{"compound": "WC-type ZrTe", "system": "+3% uniaxial strain along [1-100]", "method": "v2-sregTM", "mean Fermi velocity [10⁵ m/s]": 2.619}